compound, space group, case, theory, calculated band gap [eV]
sodium copper fluoride NaCuF₃, #62, "(100) facet, 11.1 Å thick layer", r2SCAN+D3(BJ), 1.08